Calculated properties

crystal; space group; theory; remark; result
Sn2P2S6; R-3; r2SCAN+rVV10; -; conduction-band effective mass 0.97 m_e
monoclinic C3H6S4; P2_1/c; r2SCAN+rVV10; -; "11 component of the elastic stiffness tensor in Voigt notation 27.0 GPa; 12 component of the elastic stiffness tensor in Voigt notation 9.0 GPa; 13 component of the elastic stiffness tensor in Voigt notation 6.2 GPa; 22 component of the elastic stiffness tensor in Voigt notation 32.6 GPa; 23 component of the elastic stiffness tensor in Voigt notation 3.6 GPa; 33 component of the elastic stiffness tensor in Voigt notation 31.9 GPa"
triclinic Fe3(AsO4)2(O2)4; P1; r2SCAN+U; -; mean atomic volume 14 Å3/atom
KTlAgF6; C2; DFT-r2SCAN; -; "electron effective mass along a direction 3° from [101] 21 m_e; electron mass parallel to the b-axis 26 m_e"
orthorhombic Ca3Mg4Rh4; Immm; DFT-r2SCAN; -; density of electronic states at εF 0.42 per eV per atom
cubic Cs2AgRhBr6; Fm-3m; r2SCAN+SOC; -; "spin splitting of the valence band 0.00 meV; α (VB spin splitting) 0.00 eV Å; conduction-electron spin splitting 0.00 meV; spin-splitting coefficient αCB 0.00 eV Å"
rhombohedral MnFe2Sb2(PO4)6; R-3; r2SCAN+U; -; E_f -2.2 eV/atom
hexagonal Ti4ZnC2Bi; P-6m2; DFT-r2SCAN; -; "ε1 at 633 nm -1.2; ε2 at 633 nm 17"
tetragonal TbFe4Al8; I4/mmm; DFT-r2SCAN; -; "CIELAB lightness L* 75; a* 4; CIELAB yellow-blue coordinate b* 1; C*ab 4"
hexagonal Zr4ZnGaN2; P-6m2; DFT-r2SCAN; -; "abs. cross section per particle volume (small sphere in water, 400–700 nm) 16 μm²/μm³; abs. cross section per particle volume (small sphere in water, 700–1350 nm) 4.8 μm²/μm³"
tetragonal ScMgGe2; P4/mmm; DFT-r2SCAN; -; "abs. cross section per particle volume (small sphere in water, 400–700 nm) 16 μm²/μm³; abs. cross section per particle volume (small sphere in water, 700–1350 nm) 3.8 μm²/μm³"
monoclinic PbAl2Si2O8; C2/c; r2SCAN shifted to the HSE06 gap+SOC; -; "RI at 589 nm (almost normal to the bc plane) 1.71; refractive index at 589 nm for light polarized along b 1.72; principal refractive index at 589 nm (axis inclined 9° to c) 1.73"
CaLa3Si8; P-4m2; DFT-r2SCAN; -; "La 5d orbital occupancy per atom 2.3; lanthanum 5d band centre (filled states only, Fermi level at zero) -2.84 eV; La 4f orbital occupancy per atom 0.2; lanthanum 4f band centre (filled states only, Fermi level at zero) -1.64 eV; Si 3p orbital occupancy per atom 2.9; silicon 3p band centre (filled states only, Fermi level at zero) -3.82 eV"
In4Ga2Bi3; P-1; r2SCAN+rVV10; metallic, and in good metals electrons carry most of the heat; "Pugh's ratio B/G 6.21; longitudinal wave speed cL 2.30 km s⁻¹; shear sound velocity 0.84 km s⁻¹; average elastic wave velocity vm 0.95 km s⁻¹; Debye temperature TD 94 K; minimum phonon thermal conductivity 0.25 W m⁻¹ K⁻¹"
rhombohedral Ag6Zn2Ga3; R-3m; DFT-r2SCAN; -; "average partial charge on silver by Bader partitioning -0.13 e; average partial charge on zinc by Bader partitioning 0.21 e; average partial charge on gallium by Bader partitioning 0.12 e"
orthorhombic LaNi5Cu7; Imm2; DFT-r2SCAN; -; "plasma energy 3.49 eV; r.m.s. Fermi speed 3.16 ×10⁵ m/s; ρ·λ 13.5 ×10⁻¹⁶ Ω m²; minimum plasma frequency 3.21 eV; maximum plasma frequency 3.74 eV; resistivity × MFP along the best axis 11.7 ×10⁻¹⁶ Ω m²"
rhombohedral CuAu4Zn2Al; R-3m; DFT-r2SCAN; -; "CIELAB lightness L* 85; a* 1; CIELAB yellow-blue coordinate b* 2; C*ab 2"
monoclinic BaDyFe4O7; P2_1; r2SCAN+U; -; E_f -2.2 eV/atom
RbNaSO4; P31c; DFT-r2SCAN; -; "hole effective mass mh* in the (001) plane 20 m_e; effective hole mass along the crystallographic c axis 5.6 m_e"
orthorhombic Ba2AgSb3; Fmmm; r2SCAN+rVV10; -; E_f -0.8 eV/atom
orthorhombic La2Al3Sn; Pmm2; DFT-r2SCAN; -; "ε1 at 633 nm 0.13; ε2 at 633 nm 15"
Rb2Pu3RuO12; P2; DFT-r2SCAN; -; net magnetic moment μ 0.6 μB per atom
monoclinic CsLiOs2O8; C2/m; DFT-r2SCAN; -; "Cs 5p orbital occupancy per atom 6.0; occupied Cs 5p band center relative to the valence band maximum -8.11 eV; Os 5d orbital occupancy per atom 4.8; occupied Os 5d band center relative to the valence band maximum -7.22 eV; O 2p orbital occupancy per atom 4.7; occupied O 2p band center relative to the valence band maximum -4.78 eV"
hexagonal Sr3Ge5; P-62m; DFT-r2SCAN; -; E_f -0.6 eV/atom